Simulation summary

KLaSiSe4 [P21] was studied in r2SCAN+rVV10, where its rms vibrational amplitude of Si in the a direction at 298 K equals 0.107 Å, its r.m.s. amplitude of vibration of silicon parallel to the b axis at 298 K equals 0.111 Å, its rms vibrational amplitude of silicon in the c direction at 298 K equals 0.117 Å, its rms vibrational amplitude of Se in the a direction at 298 K equals 0.125 Å, its r.m.s. amplitude of vibration of selenium parallel to the b axis at 298 K equals 0.138 Å and its rms vibrational amplitude of selenium in the c direction at 298 K equals 0.123 Å.